Simulation summary

## melt-quenched amorphous InGaZnO4 (quench rate 270 K/ps), Zn atom (with a share of the trapped electrons; neighbours O at 1.90, 1.96 and 2.00 Å; nearest metal Ga at 2.53 Å; 1.83 Å from the defect) at an O vacancy with one H 2.1 Å away (charge -1; as H on metal; the missing O was bonded to 1 Ga and 3 Zn; the metals nearest to the vacant site are Ga at 1.7 Å, Zn at 1.8 Å, Zn at 2.0 Å, Zn at 2.6 Å and Zn at 2.7 Å)
LAK on r2SCAN geometries results
remark: such values missed their lab check; a learned potential made the glass; it may ionize in a larger cell; metals trap two of the electrons, and in HSE06 such forms are almost never as stable as charge +1; includes a lasting rearrangement of the glass
⁶⁷Zn quadrupole coupling C_Q (eQV_zz/h): 21.8 MHz
EFG asymmetry parameter η: 0.74

## monoclinic HfO2 [P21/c], In on Hf's site next to N on O's site, in its lowest form at each charge
HSE06 hybrid DFT results
remark: the supercell may bias an open shell's anisotropy; not checked against measurements
ε(+4/+3) − E_VBM at ΔV/V = -1.5% (hydrostatic): 0.659 eV
ε(+4/+3) − E_VBM at ΔV/V = +1.5% (hydrostatic): 0.829 eV
thermodynamic transition level ε(+4/+3) relative to the valence band maximum under -2% biaxial strain in the (001) plane: 0.684 eV
thermodynamic transition level ε(+4/+3) relative to the valence band maximum under +2% biaxial strain in the (001) plane: 0.883 eV
CTL (+4/+3) referenced to the valence band edge at -1% strain, uniaxial loading along [100]: 0.755 eV
CTL (+4/+3) referenced to the valence band edge at +1% strain, uniaxial loading along [100]: 0.712 eV

## Ta5N6 [P63/mcm, hexagonal], one H atom captured by the Ta monovacancy, the lowest of the inequivalent Ta sites, H next to 1 N
r2SCAN+rVV10 on rescaled r2SCAN geometries results
remark: not checked against measurements; the real crystal is probably full of vacancies, unlike this ideal one; a site further from the vacancy may bind it more
ZPE-uncorrected E_bind(H_i–vacancy) with attraction taken as positive: 0.09 eV
zero-point-corrected vacancy binding energy E_bind of interstitial H (ZPE from r2SCAN, positive when binding is favorable): 0.14 eV

## As at the Ga site near the cation-terminated In0.5Ga0.5As(001) interface with Al2O3 on top, 3.1 Å into the In0.5Ga0.5As from interface 1, the upper cation-terminated (001) face of In0.5Ga0.5As against Al2O3, at a site bonded to 4 As
r2SCAN meta-GGA results
remark: one site in one model; one charge is only metastable; the same calculation in HSE06 missed its lab check
E_t − E_v (+2/+1), In0.5Ga0.5As: -0.02 eV

## the aqueous cleavage of the Si-H bond of Si(SiH3)3-H (a cluster model of silicon) by HF2⁻, 4 further explicit waters, etchant at 1 mol/L, associative path
ωB97M-V/C-PCM//B3LYP-D4 results
remark: this method missed its lab check
overall free-energy barrier ΔG‡ (25 °C, largest climb from the reactants or any earlier minimum): 99.7 kJ mol⁻¹
log10 of the pseudo-first-order Eyring rate constant per bond in s⁻¹ at 25 °C and 1 mol/L etchant: -4.7

## Si-doped InAlP2 (P-4m2, 1.4×10²¹ cm⁻³, 12.5% of Al sites substituted), ordered alloy, periodic array of neutral dopants, at the undoped r2SCAN lattice
r2SCAN meta-GGA results
remark: not checked against measurements
change in Fermi level penetration into the conduction band caused by the spin–orbit interaction (undoped host, rigid-band model, matched electron concentration): 0.023 eV

## reaction Ru(C2H4)Cp(CO)2* → RuCp(CO)2* + C2H4* on Ru(0001)
harmonic transition-state theory on rev-vdW-DF2 results
remark: this method missed its lab check on barriers; a ligand is bound by another atom than usual; an adsorbate's ring lies on the surface, and has nearly left its metal; the path may rise further; only an estimate, as no saddle converged
log10 of the rate constant of the forward reaction in s⁻¹ at 200 °C: 7.1
log10 of the rate constant of the forward reaction in s⁻¹ at 300 °C: 8.0
log10 of the rate constant of the forward reaction in s⁻¹ at 400 °C: 8.6

## α-cristobalite SiO2(101) with 2.4 OSiMe3 and 2.4 OH per nm², surface C atom (bonded to 3 H, and to C of the adsorbate; 1.3 Å below the adsorbate-free surface's top heavy atom) beside reacted C2H2 (turned into C3H5 (with CH3 from the slab, on Si)), coverage 0.61 per nm²
HSE06 ΔSCF on r2SCAN+rVV10 geometries results
remark: its lab check passed, but had no case like this; one of several forms of this termination; other products may be lower
C 1s core ionization energy (relative to the vacuum level of the surface with no adsorbate, calibrated using one experimental peak): 289.34 eV

## amorphous Ga-Zn-O with Ga:Zn = 5:1, O atom (neighbours Ga at 1.90 Å (which has 6 O), Ga at 1.92 Å (5 O), Zn at 2.09 Å (4 O), Ga at 2.13 Å (6 O)), defect-free, quenched sample 7, 1 eV broadening, energy scale calibrated to ZnO's measured peak
r2SCAN with half a core hole results
remark: not checked against measurements; a learned potential made the glass
O K-edge absorption cross section at the 1st of 2 peaks: 1.33 Mb
X-ray absorption cross-section σ at the 2nd of 2 O K-edge peaks: 1.00 Mb

## a-In–Ga–Zn–O with cation ratio In:Ga:Zn = 1:4:1, Ga atom (neighbours O at 1.95, 1.97, 2.02, 2.04 and 2.10 Å; H at 1.66 Å; nearest metal Zn at 2.74 Å; 1.66 Å from the defect) at interstitial H (charge -1; as H on metal; nearest metals Ga at 1.7 Å, Zn at 1.8 Å, Ga at 2.8 Å, Ga at 3.0 Å and Ga at 3.1 Å)
LAK ΔSCF on r2SCAN geometries results
remark: not checked against measurements; a learned potential made the glass; usually not the lowest form at this charge; without the cell's charged background, about 0.2 eV higher per unit of positive charge
Ga 2p binding energy relative to the average for gallium in the defect-free film: -0.52 eV

## (10-10) surface of GaN with one NH2 group bound to each outermost gallium atom and one hydrogen atom to each outermost nitrogen atom, surface N atom (bonded to 3 Ga, and to Ga of the adsorbate; 1.7 Å below the adsorbate-free surface's top heavy atom) beside the adsorbed product of the step N-GaMe2* + NH3 → N-GaMe(NH2)* + CH4 (earlier: GaMe3 binds at N-H and loses Me as CH4), coverage 1.01 per nm²
r2SCAN ΔSCF on r2SCAN+rVV10 geometries results
remark: its lab check passed, but had no case like this; the product may have lower forms
N 1s core ionization energy (relative to the vacuum level of the surface with no adsorbate, calibrated using one experimental peak): 401.12 eV
nitrogen 1s core-electron binding energy shift (ΔCEBE) from the same level in the substrate: 0.05 eV
initial-state N 1s chemical shift referenced to the substrate signal: -0.05 eV
final-state contribution to the N 1s core-level shift relative to the substrate peak: 0.10 eV

## SiCl2* → SiCl* + Cl* on F-precovered, Si-terminated Mo3Si(110) (14.8 F/nm²), 1.35 nm² cell
rev-vdW-DF2 results
remark: this method missed its lab check on clean surfaces' barriers; the layer has a lower arrangement that the search missed; the barrier may be too high, as the path starts above the reactants' lowest state; the surface itself rearranges; counts from the reactant's rearranged layer; the top may be too high, as its layer is in a higher form than the reactant's; may include a further rebuilding of the surface; any barrier to entering the layer is left out; only an estimate, as no saddle converged
transition-state energy relative to the gas-phase reactant: -0.37 eV